formula  space group  case  theory  remark  result
Ta5Ru  P4/mmm  -  OFR2  -  near-Fermi-level density of states (DOS, window half-width ≈ 0.2 eV) 0.718 states/eV per atom
AlCu$_2$V  Fm-3m  -  LDA (VWN)  -  near-Fermi-level density of states (DOS, window half-width ≈ 0.2 eV) 1.010 states/eV per atom; average Fermi velocity 2.098 10⁵ m/s; spin polarization near the Fermi level 61.48 %; max. atomic spin moment m$_s$ 1.045 μB
AlMo$_3$TaW$_3$  R3  using the TaNb$_3$Mo$_3$Al cell parameters  SCAN  -  near-Fermi-level density of states (DOS, window half-width ≈ 0.2 eV) 0.797 states/eV per atom
Ga2TeSe  R-3m  +4.5% shear strain between [11-20] and [1-100]  HSE  -  near-Fermi-level density of states (DOS, window half-width ≈ 0.2 eV) 0.377 states/eV per atom; average Fermi velocity 9.881 10⁵ m/s; ΔE vs. the undeformed cell 3.274 meV/atom; shear stress component 0.949 GPa
In$_2$N  P6$_3$mc  -  HSE  -  near-Fermi-level density of states (DOS, window half-width ≈ 0.2 eV) 0.192 states/eV per atom
YAu2  I4/mmm  -  BEEF-vdW  -  near-Fermi-level density of states (DOS, window half-width ≈ 0.2 eV) 0.391 states/eV per atom; average Fermi velocity 6.348 10⁵ m/s
HfSi2  Cmcm  on the lattice of NbSi2  DFT-LDA  -  near-Fermi-level density of states (DOS, window half-width ≈ 0.2 eV) 0.186 states/eV per atom
CoMo  P4/mmm  +2% (001) biaxial strain  HSE  -  near-Fermi-level density of states (DOS, window half-width ≈ 0.2 eV) 0.415 states/eV per atom; average Fermi velocity 8.248 10⁵ m/s; ΔE vs. the undeformed cell 18.30 meV/atom; average in-plane stress (tensile positive) 11.48 GPa
AsLaScTe  R3m  -  vdW-DF-C09  -  near-Fermi-level density of states (DOS, window half-width ≈ 0.2 eV) 0.677 states/eV per atom; average Fermi velocity 2.913 10⁵ m/s
tantalum disulphide  R-3m  -2.4% uniaxial deformation along [1-100]  HSE06+D3(BJ)  -  near-Fermi-level density of states (DOS, window half-width ≈ 0.2 eV) 0.373 states/eV per atom; average Fermi velocity 6.903 10⁵ m/s; ΔE vs. the undeformed cell 6.887 meV/atom; uniaxial stress (tension positive) -4.973 GPa
C$_2$SiSnTi$_4$  P-6m2  -  MS2  -  near-Fermi-level density of states (DOS, window half-width ≈ 0.2 eV) 0.399 states/eV per atom
Ni$_2$SbSn  R-3m  -  HSE  doubtful: it relaxed to a cell whose proportions differ from the given one's by over 8%  near-Fermi-level density of states (DOS, window half-width ≈ 0.2 eV) 0.478 states/eV per atom; average Fermi velocity 9.023 10⁵ m/s